Relaxed structures from a DFT study of Rh(hfac)(CO)2 adsorbed on Rh(211) precovered with 5.6 NH per nm²

They can include metastable forms and reference structures, such as a clean host or a free molecule. Learned potentials proposed many of the starting structures, and made any amorphous part.

A slab (C7F6H11N10O4Rh121), relaxed in rev-vdW-DF2 with the first 60 atoms held:
159
Lattice="13.4753 0 0 -2.6951 13.2031 0 0 0 30" pbc="T T F"
Rh 6.738 0 6
Rh -0.27 1.32 6
Rh 6.199 2.641 6
Rh -0.808 3.961 6
Rh 5.66 5.281 6
Rh -1.347 6.601 6
Rh 5.121 7.922 6
Rh -1.887 9.242 6
Rh 4.582 10.562 6
Rh -2.426 11.883 6
Rh 2.156 0.44 6.778
Rh 8.624 1.76 6.778
Rh 1.617 3.081 6.778
Rh 8.085 4.401 6.778
Rh 1.078 5.721 6.778
Rh 7.546 7.042 6.778
Rh 0.539 8.362 6.778
Rh 7.007 9.682 6.778
Rh 0 11.002 6.778
Rh 6.468 12.323 6.778
Rh 11.05 0.88 7.556
Rh 4.043 2.2 7.556
Rh 10.511 3.521 7.556
Rh 3.504 4.841 7.556
Rh 9.972 6.161 7.556
Rh 2.965 7.482 7.556
Rh 9.433 8.802 7.556
Rh 2.426 10.122 7.556
Rh 8.894 11.443 7.556
Rh 1.887 12.763 7.556
Rh 0 0 8.334
Rh 6.468 1.32 8.334
Rh -0.539 2.641 8.334
Rh 5.929 3.961 8.334
Rh -1.078 5.281 8.334
Rh 5.39 6.601 8.334
Rh -1.617 7.922 8.334
Rh 4.851 9.242 8.334
Rh -2.156 10.562 8.334
Rh 4.312 11.883 8.334
Rh 8.894 0.44 9.112
Rh 1.887 1.76 9.112
Rh 8.355 3.081 9.112
Rh 1.347 4.401 9.112
Rh 7.816 5.721 9.112
Rh 0.808 7.042 9.112
Rh 7.277 8.362 9.112
Rh 0.27 9.682 9.112
Rh 6.738 11.002 9.112
Rh -0.269 12.323 9.112
Rh 4.312 0.88 9.89
Rh 10.78 2.2 9.89
Rh 3.773 3.521 9.89
Rh 10.241 4.841 9.89
Rh 3.234 6.161 9.89
Rh 9.702 7.482 9.89
Rh 2.695 8.802 9.89
Rh 9.163 10.122 9.89
Rh 2.156 11.443 9.89
Rh 8.624 12.763 9.89
Rh 6.719 0 10.641
Rh 13.185 1.322 10.638
Rh 12.111 6.597 10.64
Rh 5.102 7.923 10.64
Rh 6.181 2.634 10.67
Rh 12.648 3.955 10.668
Rh 5.644 5.281 10.66
Rh 11.575 9.241 10.672
Rh 4.564 10.558 10.674
Rh 11.032 11.877 10.669
Rh 2.126 0.43 11.398
Rh 8.604 1.759 11.407
Rh 1.587 3.077 11.437
Rh 8.073 4.398 11.404
Rh 1.053 5.707 11.423
Rh 7.515 7.036 11.413
Rh 0.511 8.363 11.419
Rh 6.984 9.68 11.439
Rh -0.015 10.999 11.428
Rh 6.442 12.314 11.411
Rh 11.016 0.88 12.165
Rh 4.037 2.215 12.178
Rh 10.513 3.525 12.156
Rh 3.522 4.834 12.158
Rh 9.947 6.156 12.177
Rh 2.939 7.472 12.165
Rh 9.443 8.818 12.169
Rh 2.429 10.127 12.16
Rh 8.902 11.423 12.173
Rh 1.859 12.747 12.165
Rh 13.429 0.013 13.007
Rh 5.936 3.972 13.032
Rh -1.603 7.914 13.038
Rh 11.311 10.576 13.049
Rh 4.323 11.886 13.049
Rh 6.462 1.304 13.057
Rh -0.536 2.641 13.052
Rh -1.054 5.282 13.064
Rh 5.397 6.618 13.053
Rh 4.852 9.24 13.057
Rh 8.909 0.452 13.676
Rh 1.916 1.756 13.741
Rh 7.792 5.701 13.689
Rh 0.834 7.05 13.683
Rh 7.311 8.335 13.747
Rh 8.272 3.074 13.765
Rh 1.337 4.382 13.782
Rh 0.214 9.699 13.762
Rh 6.692 11.016 13.773
Rh -0.357 12.308 13.793
Rh 3.812 3.516 14.485
Rh 9.753 7.45 14.543
Rh 8.638 12.803 14.545
Rh 4.285 0.859 14.55
N 12.57 1.224 14.581
Rh 10.771 2.195 14.566
Rh 10.239 4.849 14.555
Rh 3.245 6.184 14.565
N 11.533 6.444 14.6
N 4.496 7.801 14.603
Rh 2.7 8.778 14.567
Rh 9.14 10.123 14.578
Rh 2.193 11.439 14.571
N 3.395 13.128 14.596
N 2.444 0.507 15.187
H 6.669 0.055 15.438
H 13.174 1.332 15.403
N 9.36 3.297 15.379
N 2.456 4.592 15.405
H 12.114 6.57 15.439
H 5.076 7.92 15.442
N 8.367 8.485 15.423
N 1.302 9.885 15.385
N 7.758 11.302 15.411
H 2.119 0.455 16.16
H 8.974 3.238 16.329
H 0.944 9.831 16.345
H 2.128 4.498 16.375
H 7.994 8.383 16.375
H 7.361 11.226 16.355
F 7.565 1.449 17.346
F 0.042 2.743 17.43
H 10.87 0.576 17.55
F 5.987 12.782 17.527
F 13.273 0.576 17.595
C 8.253 0.662 18.221
C -0.282 1.739 18.293
C 10.706 1.274 18.37
C 9.408 1.455 18.855
C 11.798 1.974 18.89
F 7.383 0.236 19.152
F 0.663 1.706 19.249
O 9.007 2.243 19.778
O 11.812 2.843 19.826
Rh 10.19 3.481 20.883
C 8.731 4.07 21.846
C 11.259 4.593 21.896
O 7.822 4.446 22.44
O 11.93 5.283 22.523
